DFT results

When a free-standing (112) slab of tetragonal (P42/nmc) HfO2 with 8 cation layers (indexed on a 3.6 × 3.6 × 5.2 Å cell, at +3% biaxial strain, bare) is calculated with one-shot HSE06 on r2SCAN+rVV10 orbitals and geometries (remark: not checked against measurements; it may have no barrier to the lower form; only metastable), the surface energy (mean of both faces, relative to the equally strained crystal) is 1.6 J/m² and the energy relative to the bulk monoclinic (P21/c) phase without strain is 672.1 meV per cation.
When a free-standing rock-salt (Fm-3m) AlN(100) slab with 8 cation layers (2×2 cell, with 2 HF taken up on each face per 32 Å² cell) is calculated with one-shot HSE06 on r2SCAN+rVV10 orbitals and geometries (remark: not checked against measurements; it may have no barrier to the lower form; only metastable), the surface energy (mean of both faces, relative to the crystal and free HF at 0 K) is 0.2 J/m², the energy relative to the bulk wurtzite (P63mc) phase and free HF at 0 K is 338.4 meV per cation and the energy change from the bare film (per HF taken up, negative if favorable) is -1.316 eV.